Computed values

formula	symmetry	method	remark	result
MgIrCoAl	F-43m	GGA-PBEsol	-	C44 114.4 GPa; ν_VRH 0.267; longitudinal sound velocity v_l (polycrystalline) 5.610 km s⁻¹; isotropic aggregate V_S 3.162 km s⁻¹; Debye temperature Θ_D from the average sound velocity 444.6 K
BaAl4O7	P63/m	MACE-MPA-0 (machine-learned potential)	-	C44 76.39 GPa; highest Γ-point phonon frequency of the simulation cell 828.8 cm-1; ν_VRH 0.269; longitudinal sound velocity v_l (polycrystalline) 7.865 km s⁻¹; isotropic aggregate V_S 4.423 km s⁻¹; Debye temperature Θ_D from the average sound velocity 640.5 K
ordered HgSe0.2Te0.8	I-4	Stillinger-Weber (force field)	-	C44 18.39 GPa; highest Γ-point phonon frequency of the simulation cell 199.7 cm-1; ν_VRH 0.346; longitudinal sound velocity v_l (polycrystalline) 2.808 km s⁻¹; isotropic aggregate V_S 1.363 km s⁻¹; Debye temperature Θ_D from the average sound velocity 142.9 K
Au5Ag4Zn4	I4/m	PET-OMat-S (machine-learned potential)	-	C44 31.76 GPa; ν_VRH 0.403; longitudinal sound velocity v_l (polycrystalline) 3.242 km s⁻¹; isotropic aggregate V_S 1.306 km s⁻¹; Debye temperature Θ_D from the average sound velocity 171.5 K
CdZnSiGeAs4	I-4	r²SCAN	-	C44 51.18 GPa; highest Γ-point phonon frequency of the simulation cell 376.2 cm-1; alloy formation enthalpy from the I-4 parent compounds CdZnSi2As4 and CdZnGe2As4 1.910 meV per atom; ν_VRH 0.265; longitudinal sound velocity v_l (polycrystalline) 4.841 km s⁻¹; isotropic aggregate V_S 2.739 km s⁻¹
Mg2Zn5O7	R-3m	SevenNet-l3i5 (machine-learned potential)	-	C44 54.20 GPa; ν_VRH 0.327
TaIrNiZn	I-4m2	PET-OMat-S (machine-learned potential)	-	C44 100.5 GPa; ν_VRH 0.346
Fe5Si	P-3m1	MACE-MPA-0 (machine-learned potential)	-	C44 76.34 GPa; ν_VRH 0.304; longitudinal sound velocity v_l (polycrystalline) 6.410 km s⁻¹; isotropic aggregate V_S 3.404 km s⁻¹; Debye temperature Θ_D from the average sound velocity 502.5 K
MnFe4Co	P3m1	SevenNet-0 (machine-learned potential)	-	C44 32.42 GPa; ν_VRH 0.359; longitudinal sound velocity v_l (polycrystalline) 5.380 km s⁻¹; isotropic aggregate V_S 2.523 km s⁻¹; Debye temperature Θ_D from the average sound velocity 376.4 K
Mg4Pt2InAl	P-6m2	SevenNet-0 (machine-learned potential)	-	C44 26.98 GPa; ν_VRH 0.372; longitudinal sound velocity v_l (polycrystalline) 4.350 km s⁻¹; isotropic aggregate V_S 1.961 km s⁻¹; Debye temperature Θ_D from the average sound velocity 247.0 K
Cs2SnCl4I2	I4/mmm	PET-OMAD-S (machine-learned potential)	-	C44 6.75 GPa; highest Γ-point phonon frequency of the simulation cell 276.6 cm-1; ν_VRH 0.264; longitudinal sound velocity v_l (polycrystalline) 2.071 km s⁻¹; isotropic aggregate V_S 1.173 km s⁻¹; Debye temperature Θ_D from the average sound velocity 118.8 K
Ti4Co	I4/m	MACE-MPA-0 (machine-learned potential)	-	C44 35.19 GPa; ν_VRH 0.391; longitudinal sound velocity v_l (polycrystalline) 5.416 km s⁻¹; isotropic aggregate V_S 2.290 km s⁻¹; Debye temperature Θ_D from the average sound velocity 310.7 K
MnIr4	I4/m	MACE-MPA-0 (machine-learned potential)	not the ground state	C44 213.8 GPa; ν_VRH 0.265; longitudinal sound velocity v_l (polycrystalline) 5.405 km s⁻¹; isotropic aggregate V_S 3.056 km s⁻¹; Debye temperature Θ_D from the average sound velocity 419.3 K
RuPt4Pd	P4/mmm	PET-OMat-S (machine-learned potential)	-	C44 89.23 GPa; ν_VRH 0.343; longitudinal sound velocity v_l (polycrystalline) 4.361 km s⁻¹; isotropic aggregate V_S 2.131 km s⁻¹; Debye temperature Θ_D from the average sound velocity 287.6 K
NbCo2Cu	Fm-3m	GGA-PBEsol	-	C44 133.5 GPa; ν_VRH 0.386
ordered Hg0.75Zn0.25Se	I-42m	GGA-PBEsol	-	C44 25.15 GPa; ν_VRH 0.358; longitudinal sound velocity v_l (polycrystalline) 3.203 km s⁻¹; isotropic aggregate V_S 1.507 km s⁻¹; Debye temperature Θ_D from the average sound velocity 168.2 K
Fe2MnSnN	P4/mmm	GGA-PBEsol	doubtful	C44 47.37 GPa; ν_VRH 0.328
MoSiC2	R3m	PET-MAD-S 1.6 (machine-learned potential)	-	C44 80.63 GPa; ν_VRH 0.283; longitudinal sound velocity v_l (polycrystalline) 8.128 km s⁻¹; isotropic aggregate V_S 4.468 km s⁻¹; Debye temperature Θ_D from the average sound velocity 656.6 K
Rb3Na2AuSb2	R-3m	PET-MAD-S 1.6 (machine-learned potential)	-	C44 6.84 GPa; ν_VRH 0.287; longitudinal sound velocity v_l (polycrystalline) 2.650 km s⁻¹; isotropic aggregate V_S 1.448 km s⁻¹; Debye temperature Θ_D from the average sound velocity 148.4 K
Zr4NbC5	R-3m	PET-OMAD-S (machine-learned potential)	-	C44 179.7 GPa; ν_VRH 0.226
TaRu3Si2	P4/mmm	GGA-PBEsol	-	C44 87.47 GPa; ν_VRH 0.336; longitudinal sound velocity v_l (polycrystalline) 6.056 km s⁻¹; isotropic aggregate V_S 3.011 km s⁻¹; Debye temperature Θ_D from the average sound velocity 424.3 K
Rb4KI5	I4/mmm	MACE-MPA-0 (machine-learned potential)	-	C44 2.81 GPa; ν_VRH 0.300; longitudinal sound velocity v_l (polycrystalline) 2.143 km s⁻¹; isotropic aggregate V_S 1.145 km s⁻¹; Debye temperature Θ_D from the average sound velocity 102.9 K
Ra2TeF2	I4/mmm	PET-MAD-S 1.6 (machine-learned potential)	-	C44 10.02 GPa; ν_VRH 0.303; longitudinal sound velocity v_l (polycrystalline) 2.482 km s⁻¹; isotropic aggregate V_S 1.320 km s⁻¹; Debye temperature Θ_D from the average sound velocity 139.7 K
CsK2OCl	P4/mbm	optB88-vdW	-	C44 9.54 GPa; highest Γ-point phonon frequency of the simulation cell 282.0 cm-1; ν_VRH 0.272; longitudinal sound velocity v_l (polycrystalline) 3.635 km s⁻¹; isotropic aggregate V_S 2.033 km s⁻¹; Debye temperature Θ_D from the average sound velocity 218.7 K